Computed values

compound; system; functional; remark; result
a-HfO2 surface at a coverage of 6.7 OH/nm²; "band of the bend of OH bonded to two Hf (the 4th highest in wavenumber of 5 such; 2 modes per cell), 1.2 nm² cell"; r2SCAN+rVV10; "such values missed their lab check in r2SCAN+rVV10; one small patch, and a learned potential made the glass"; "lower end of the band's harmonic frequency range 719 1/cm; harmonic wave number of the uppermost mode in the band 739 1/cm; harmonic infrared absorption frequency for surface-normal polarisation 723 1/cm; harmonic vibrational frequency (E ∥ surface) 737 1/cm"
(2H)_O in low-density a-InGaZnO4 (density 5.24 g/cm³); mean over sites; DD-PBE0; "a learned potential made the glass; not checked against measurements"; "ΔE per H for filling the vacancy from H2(g), q = 0 (empty) → 0 (filled), E_F = E_CBM (negative = favorable) 0.03 eV; ΔE per H for filling the vacancy from H2(g), q = +2 (empty) → 0 (filled), E_F = E_CBM (negative = favorable) -0.71 eV"
a 4-atom Ir cluster on Ru(0001); unreacted with the surface; RPBE; "the same calculation in r2SCAN+rVV10 missed its lab check; a larger cell may hold a lower, longer shape"; energy of the heaped or upright form less the flat-lying form 0.89 eV
m-ZrO2; Al substituting for Zr adjacent to a vacant O site, charge +1, on the O site with 3 Zr at 2.05 to 2.16 Å, atom: Al with 5 O at 1.82 to 2.02 Å, part of the defect; PBEsol ΔSCF on r2SCAN geometries; such values missed their lab check, which had only other elements; Al 2p core-level shift with respect to Al_Zr in the -1 charge state 0.33 eV
initially clean bixbyite In2O3(111) after adsorption of 10.1 HF/nm²; 1.78 nm² cell; HSE06//r2SCAN+rVV10; a rebuilt layer, which a real surface needn't reach; modification-induced vacuum level shift, measured against the potential deep inside the slab 0.63 eV
c-Si; substitutional C adjacent to a Cu interstitial, net spin 0 μB at charge +1 and 1 μB at charge 0; DFT-HSE06; "one charge is never the lowest (negative U); the pair isn't bound at some charges"; "mass-weighted displacement ΔQ between charge states +1 and 0 0.45 amu^½ Å; maximum ionic displacement between the +1 and 0 charge states 0.03 angstrom"
bare Cu(111); N atom (bonded to 2 C) of intact adsorbed 1,2,4-triazole, coverage 1.14 per nm²; r2SCAN on r2SCAN+rVV10 geometries; -; Bader charge on N in the ground state -1.24 e
isolated neutral Mn–W diatomic system; lowest electronic state found, relative to the separate atoms; scalar-relativistic r2SCAN; "not checked against measurements; lacks spin-orbit coupling, which matters here"; "interaction potential at an internuclear distance of 1 Å 121.9 eV; interaction potential at an internuclear distance of 1.1 Å 70.15 eV; interaction potential at an internuclear distance of 1.2 Å 39.61 eV; interaction potential at an internuclear distance of 1.3 Å 21.43 eV; interaction potential at an internuclear distance of 1.4 Å 10.86 eV; interaction potential at an internuclear distance of 1.5 Å 4.966 eV"